DFT results

Formula	Case	Method	Remark	Transition-state energy relative to the separately adsorbed reactants [eV]
surface reaction Al(C$_{2}$H$_{5}$)$_{3}$* + TiF$_{4}$* → Al(C$_{2}$H$_{5}$)$_{3}$F* + TiF$_{3}$* on the Al-terminated γ-TiAl(110) surface	-	r2SCAN+rVV10//rev-vdW-DF2	the same calculation in rev-vdW-DF2 missed its lab check; only an estimate, as no saddle converged; the slab's lower magnetic state isn't used	1.00
the reaction Al(CH3CH(CH2)CH3)3Cl* + TaCl4* → Al(CH3CH(CH2)CH3)2Cl* + Ta(CH3CH(CH2)CH3)Cl4* on Al-terminated Al3Ta(110)	-	optB88-vdW//rev-vdW-DF2	the same calculation in rev-vdW-DF2 missed its lab check; the program warned about an electronic state; the surface itself rearranges	2.10
the reaction PtCl2(CO)2* + SiCl3* → PtCl(CO)2* + SiCl4* on Si-terminated PtSi(011) (axes b < a < c)	-	rev-vdW-DF2	this method missed its lab check; a pose with a barely broken bond is lower; further bonds break past the saddle	0.47
surface reaction CH$_{3}$C(O)NCH(ads) + O(ads) → CH$_{3}$C(O)NC(ads) + OH(ads) on Rh(111)	-	r2SCAN+rVV10//rev-vdW-DF2	the same calculation in rev-vdW-DF2 missed its lab check; the slab's lower magnetic state isn't used	1.61
reaction of adsorbed SiN(CH$_{3}$)$_{2}$ with adsorbed H to give adsorbed HN(CH$_{3}$)$_{2}$ and adsorbed Si on the (111) surface of NiSi terminated by both Ni and Si	-	optB88-vdW//rev-vdW-DF2	the same calculation in rev-vdW-DF2 missed its lab check; the saddle is only one stage's, and another may be higher; a much lower path may exist; DFT didn't follow the whole path	1.79
the reaction Ru(EtCp)2* + O* → Ru(cyclo[C(CHCH3)CHCHCHCH])(EtCp)* + OH* on Ru(0001) precovered with 7.5 O per nm²	1.59 nm² cell	optB88-vdW//rev-vdW-DF2	the same calculation in rev-vdW-DF2 missed its lab check on clean surfaces' barriers	1.55
reaction Ti(N(CH3)2)(NH2)(Cp)* + H* → Ti(NH2)(Cp)* + HN(CH3)2* on N/Ti-terminated TiN(100)	-	r2SCAN+rVV10//rev-vdW-DF2	the same calculation in rev-vdW-DF2 missed its lab check; the saddle is only one stage's, and another may be higher; DFT didn't follow the whole path	1.53
surface reaction N$_{2}$H$_{4}$(ads) + Cl(ads) → NH$_{2}$NH(ads) + HCl(ads) on Mo(111)	-	rev-vdW-DF2	this method missed its lab check; freeing the products takes more than this barrier; a reactant or product has no intact minimum	1.34
reaction iPr-amd* + O* → CH3CH(CH3)NC(CH3)NC(CH3)CH3* + OH* on Cu(111)	iPr-amd: N,N'-diisopropylacetamidinate	optB88-vdW//rev-vdW-DF2	the same calculation in rev-vdW-DF2 missed its lab check	0.92
reaction Ni(dmap)* + H* → Ni* + Hdmap* on Si-terminated NiSi2(111)	Hdmap: 1-dimethylamino-2-propanol, dmap: 1-dimethylamino-2-propoxide	optB88-vdW//rev-vdW-DF2	the same calculation in rev-vdW-DF2 missed its lab check; the saddle is only one stage's, and another may be higher; DFT didn't follow the whole path	2.03
reaction Me-amd* + HI* → HMe-amd* + I* on Ir(111)	HMe-amd: N,N'-dimethylacetamidine, Me-amd: N,N'-dimethylacetamidinate	r2SCAN+rVV10//rev-vdW-DF2	the same calculation in rev-vdW-DF2 missed its lab check	0.23
conversion of adsorbed Ni(tmeda)Cl$_{2}$ and adsorbed AlH(CH$_{3}$)$_{2}$ to adsorbed Ni(tmeda)Cl and adsorbed AlH(CH$_{3}$)$_{2}$Cl on the Al/Ni termination of NiAl(110)	tmeda: tetramethylethylenediamine	optB88-vdW//rev-vdW-DF2	the same calculation in rev-vdW-DF2 missed its lab check; only an estimate, as no saddle converged; further bonds break past the saddle	0.34
reaction Co(tmeda)Cl2* + SiH3* → Co(tmeda)Cl* + SiH3Cl* on Co/Si-terminated CoSi(100)	tmeda: tetramethylethylenediamine	rev-vdW-DF2	this method missed its lab check; the barrier may be far too high, as the path may not begin at the reactant's lowest pose	0.64
Langmuir–Hinshelwood step Al(N(CH3)2)3* + RuCl4* → Al(N(CH3)2)3Cl* + RuCl3* on the Al-terminated RuAl(100) slab	-	rev-vdW-DF2	this method missed its lab check; the barrier may be too low, as DFT didn't follow the whole path; a lower minimum lies just before the saddle; only an estimate, as no saddle converged	0.34
the reaction Al(C2H5)3Cl* + CoCl* → Al(C2H5)2Cl* + Co(C2H5)Cl* on Al/Co-terminated CoAl(110)	-	RPBE//rev-vdW-DF2	the program warned about an electronic state; the path may rise further; the barrier may be far too high, as the path may not begin at the reactant's lowest pose; only an estimate, as no saddle converged; further bonds break past the saddle	0.67
the reaction TiHI3* + H* → TiI3* + H2* on Al-terminated Al3Ti(110)	-	optB88-vdW//rev-vdW-DF2	the same calculation in rev-vdW-DF2 missed its lab check; the saddle is only one stage's, and another may be higher; DFT didn't follow the whole path	0.86
H$_{2}$O(a) + O(a) → 2 OH(a) step on the IrAl(110) slab with both Al and Ir in the terminating layer	-	rev-vdW-DF2	this method missed its lab check	0.34
the reaction ZnCl* + H* → Zn* + HCl* on Co(0001)	-	RPBE//rev-vdW-DF2	probably too high; only an estimate, as no saddle converged; the top lies below the separated reactants or products	1.56
reaction TiCl4* + Si* → TiCl3* + SiCl* on Si-terminated C49-TiSi2(021) (axes a < c < b)	-	rev-vdW-DF2	this method missed its lab check; the barrier may be too low, as DFT didn't follow the whole path; DFT didn't follow the whole path	0.27
the reaction SiN(CH3)2* + H* → HN(CH3)2* + Si* on Si-terminated hexagonal MoSi2(10-11)	-	optB88-vdW//rev-vdW-DF2	the same calculation in rev-vdW-DF2 missed its lab check; the saddle is only one stage's, and another may be higher; DFT didn't follow the whole path	1.30
Langmuir–Hinshelwood step SiCH3(a) + H(a) → CH4(a) + Si(a) on the Ni-terminated (100) face of delta-phase Ni2Si (cell edges ordered b < a < c)	-	optB88-vdW//rev-vdW-DF2	the same calculation in rev-vdW-DF2 missed its lab check	2.05
*Al(CH$_{3}$)$_{3}$Cl + *Rh(CO)$_{2}$ → *Al(CH$_{3}$)$_{2}$Cl + *Rh(CH$_{3}$)(CO)$_{2}$ on the mixed Al/Rh-terminated RhAl(110) surface	-	r2SCAN+rVV10//rev-vdW-DF2	the same calculation in rev-vdW-DF2 missed its lab check; a pose with a barely broken bond is lower	0.90
the reaction HCl* + O* → OH* + Cl* on Al/Sc-terminated Al3Sc(111)	-	rev-vdW-DF2	this method missed its lab check	0.13
surface reaction CH$_{3}$N(CH$_{3}$)CH$_{2}$CN(CH$_{3}$)CH$_{3}$(ads) + O(ads) → CH$_{3}$N(CH$_{2}$)CH$_{2}$CN(CH$_{3}$)CH$_{3}$(ads) + OH(ads) on Ni(111)	-	rev-vdW-DF2	this method missed its lab check; close to its periodic image, so may depend on the cell's size	1.37
elementary step H$_{2}$O(ads) + I(ads) → HI(ads) + OH(ads) on the Si-terminated (10-12) surface of NbSi$_{2}$	-	optB88-vdW//rev-vdW-DF2	the same calculation in rev-vdW-DF2 missed its lab check	0.71
surface reaction WCl$_{5}$(ads) + H(ads) → WCl$_{4}$(ads) + HCl(ads) on W(110)	-	optB88-vdW//rev-vdW-DF2	the same calculation in rev-vdW-DF2 missed its lab check; the barrier may be far too high, as the path may not begin at the reactant's lowest pose; only an estimate, as no saddle converged	2.29
reaction of adsorbed TaCl$_{2}$ with adsorbed H to form adsorbed TaCl and HCl on the N-terminated (10-11) surface of ε-TaN	-	rev-vdW-DF2	this method missed its lab check; freeing the products takes more than this barrier; probably too high; only an estimate, as no saddle converged; a reactant or product has no intact minimum	2.96
reaction TaH3Cp2* + H* → TaH3(Cp)* + CpH* on Si-terminated TaSi2(10-12)	-	optB88-vdW//rev-vdW-DF2	the same calculation in rev-vdW-DF2 missed its lab check; a lower path, on which other bonds change too, may exist; only an estimate, as no saddle converged; further bonds break past the saddle	1.65
reaction Sc(acac)* + H* → Sc* + Hacac* on Sc/Si-terminated ScSi(010) (axes c < a < b)	Hacac: acetylacetone (enol), acac: acetylacetonate	r2SCAN+rVV10//rev-vdW-DF2	the same calculation in rev-vdW-DF2 missed its lab check; the program warned about an electronic state; the saddle is only one stage's, and another may be higher; DFT didn't follow the whole path	3.53
reaction (MeCp)* + O* → cyclo[C(CH2)CHCHCHCH]* + OH* on Pt(111)	-	r2SCAN+rVV10//rev-vdW-DF2	the same calculation in rev-vdW-DF2 missed its lab check; the barrier may be too low, as DFT didn't follow the whole path	0.95